DFT results

ordered In0.5Ga0.5S0.5Se0.5, nanosheet; DFT-PBEsol; electron affinity: 3.66 eV
Hf4ZrSe10, sheet, +0.75% biaxial strain in its plane; optPBE-vdW; electron affinity: 5.10 eV
B2NSb, nanosheet; DFT (LDA); electron affinity: 4.65 eV
GeSb2Te4, nanosheet; DFT-PBEsol (remark: doubtful); electron affinity: 4.69 eV
Al2Si2P3Br3, nanosheet; DFT (LDA) (remark: doubtful); electron affinity: 3.93 eV
InTe, sheet; r2SCAN+D3(BJ); electron affinity: 3.79 eV
NiCl2, nanosheet; DFT-PBEsol; electron affinity: 5.36 eV
ordered SnSe0.75Te0.25, nanosheet; SCAN+rVV10; electron affinity: 3.36 eV
GeBiSbS4, nanosheet; DFT (LDA) (remark: doubtful); electron affinity: 6.20 eV
ordered Sb2S0.5Se0.5Te2, nanosheet, -1% uniaxial strain along a shortest lattice vector; revTPSS (remark: doubtful); electron affinity: 4.11 eV
GeBiSbSe4, nanosheet; SCAN+rVV10 (remark: doubtful); electron affinity: 5.68 eV
BiSbTe3, sheet; DFT-PBEsol; electron affinity: 4.38 eV
CdBr2, sheet, on the lattice of CdCl2; DFT-PBEsol; electron affinity: 3.58 eV
InSiTe3, nanosheet, +1.5% biaxial strain in its plane; TASK; electron affinity: 4.14 eV
SnGeO4, sheet; vdW-DF-cx; electron affinity: 5.72 eV
InGa2TeSe2, nanosheet, +2% uniaxial strain in its plane, at right angles to a shortest lattice vector; HSE06@PBE (remark: doubtful); electron affinity: 3.85 eV
BiOBr, nanosheet, on the lattice of BiOCl; DFT-r2SCAN; electron affinity: 4.56 eV
Sn2ZrS6, nanosheet; DFT-HSE06; electron affinity: 5.45 eV
ordered In0.75Ga0.25Te, nanosheet, -0.75% uniaxial strain along a shortest lattice vector; rSCAN (remark: doubtful); electron affinity: 4.02 eV
InCl3, nanosheet; DFT-HSE06; electron affinity: 3.78 eV
ordered GeSe0.5Te0.5, nanosheet, -1.5% biaxial strain in its plane; DFT (LDA) (remark: doubtful); electron affinity: 3.73 eV
ZnCl2, nanosheet, -0.75% biaxial strain in its plane; PBEsol+U; electron affinity: 2.78 eV
Ge2Bi2Te5, nanosheet; HSE12s; electron affinity: 4.18 eV
ordered Hf0.75Ti0.25S2, nanosheet; DFT-HSE06; electron affinity: 5.28 eV